First-principles data

wurtzite ZnO with Ga on 12.5% of the cation sites and compensating vacancies on 6.25% of the cation sites, stress-free, one quasi-random Zn39Ga6O48 cell, single domain | DFT-PBEsol (remark: not checked against measurements) | stiffness matrix element C11 174 GPa | stiffness matrix element C12 101 GPa | stiffness matrix element C13 86 GPa | stiffness matrix element C33 173 GPa | stiffness matrix element C44 35 GPa
beta-Ga2O3 (C2/m), Be on Ga's site next to Hf on Ga's site, charge +1, spin 1/2, on the Ga site with 4 O at a mean 1.84 Å and the Ga site with 6 O at a mean 2.00 Å, about C1 symmetry, nucleus: Ga with 6 O at 1.91 to 2.11 Å, 2.11 Å from the atom with the most spin | r2SCAN on HSE06 geometries (remark: the isotropic part lacks core polarization; in a test radical the isotropic part was over 25% off the all-electron value) | ⁶⁹Ga isotropic hyperfine coupling -46.4 MHz | axial hyperfine coupling constant b of ⁶⁹Ga (with A∥ = a + 2b) -1.11 MHz
CH2NH2 on Al-terminated D0₂₃-ZrAl3(110) | rev-vdW-DF2 (remark: this method missed its lab check) | formation energy w.r.t. CH4(g) + NH3(g) + H2(g) 0.06 eV
fourth transition state in the aqueous cleavage of the Si-Si bond of SiH2(SiH3)-SiH3 (a cluster model of silicon) by HF2⁻, 6 further explicit waters, etchant at 1 mol/L, associative path; at this point: 2 H transfers | B3LYP-D4/C-PCM | distance between the central Si and the leaving Si 4.324 angstrom | imaginary frequency magnitude 516 cm^-1
monoclinic zirconium oxide (P2_1/c, no. 14), Mg_Zr-N_O, charge +2, spin 1/2, on the O site with 3 Zr at a mean 2.09 Å, about C1 symmetry, nucleus: Zr with 7 O at 2.04 to 2.47 Å, 3.54 Å from the atom with the most spin | DFT-HSE06 (remark: the isotropic part is numerically unsure by about 3 MHz; the isotropic part lacks core polarization) | isotropic hyperfine parameter a for zirconium-91 -4.50 MHz
p(2×2) asymmetric-dimer reconstruction of clean Si(100), Mo atom (bonded to 5 Cl) of intact adsorbed MoCl5, 0.85 nm⁻² coverage | r2SCAN on r2SCAN+rVV10 geometries (remark: may be in another magnetic state; at best metastable, as a reacted form is lower; less sure, as electrons probably drifted into a level that the hole pulls down) | Mo Bader charge (core-hole state, incl. hole charge) 1.17 e | Mo local magnetic moment (spin part, with core hole) 0.19 μ_B | adsorbate's uptake of Bader electrons in response to core ionisation (overstates the charge transfer) 0.99
α-cristobalite SiO2(101) with 4.9 single silanols per nm², gain peak (mostly the O-H stretch of hydrogen-bonded OH bonded to Si) in the infrared difference spectrum (after less before, reacting groups only, field normal to the surface, 20 cm-1 line width) of the step B-O-H* + HfCl4 → B-O-HfCl3* + HCl (earlier: BCl3 binds at O-H and loses Cl as HCl, then H2O replaces the grafted group's Cl with OH, releasing HCl (twice)), 1.6 nm² cell | r2SCAN+rVV10 (remark: such values missed their lab check in r2SCAN+rVV10; the product may have lower forms) | harmonic vibrational frequency 3373 cm^-1
restructured clean β-Si3N4(0001) after a surface uptake of 2.7 HF nm⁻², A = 1.50 nm² per surface cell | r2SCAN+rVV10 (remark: a rebuilt layer, which a real surface needn't reach) | mean Bader charge per added fluorine atom bonded to 1 Si -0.87 e | d(F-Si), mean for added F bonded to 1 Si 1.587 angstrom
bare Cu(111), Cl atom (in Cl4Ta; bonded to Ta) of the adsorbed product of the step TaCl5 → TaCl4* + Cl*, coverage 1.14 per nm² | r2SCAN on r2SCAN+rVV10 geometries (remark: the product may have lower forms) | initial-state Bader charge of Cl (no core hole) -0.53 e | Cl Bader charge (core-hole state, incl. hole charge) 0.03 e | adsorbate's uptake of Bader electrons in response to core ionisation (overstates the charge transfer) 0.81
tin at the coincidence-lattice interface between the (110) face of Mo and the (0001) face of Ru, solute on the most compressed Mo site, 1 solute per 1.05 nm², 15:16 surface-cell match, 24.7° rotation, Ru strained 3% and 0.9% | DFT-r2SCAN (remark: not checked against measurements; an idealized interface, with no sites tried inside the Ru) | solute binding energy relative to a substitutional site in bulk Mo, negative if bound -0.30 eV
amorphous In-Ga mixed oxide with a molar In-to-Ga ratio of 1:5, O atom (bonded to 2 In and 1 Ga; 2.59 Å from the defect) at an O vacancy (charge +2; the missing O was bonded to 1 In and 2 Ga; nearest metals Ga at 2.1 Å, Ga at 2.3 Å, In at 2.4 Å, Ga at 3.1 Å and Ga at 3.2 Å) | DFT-r2SCAN (remark: not checked against measurements; a learned potential made the glass; includes a lasting rearrangement of the glass; without the cell's charged background, about 0.2 eV higher per unit of positive charge; with the core hole its sign may differ) | initial-state O 1s core-level binding energy shift relative to the O average in the defect-free film 0.08 eV | initial-state O 1s core-level binding energy shift relative to the same atom in the defect-free structure 0.37 eV
clean platinum (111) surface, reaction F* + BF2* → BF3 (ligand's removal by a reducing agent's fragment; following BF3 → BF2* + F*; the grafted B is bonded to one Pt of the surface), lateral cell area of 1.07 nm² | r2SCAN+rVV10 (remark: not checked against measurements; its electronic state is in doubt) | ΔE_rxn (separated products) -0.90 eV | reaction energy, final state = products on the surface before desorption -1.24 eV | product desorption energy 0.34 eV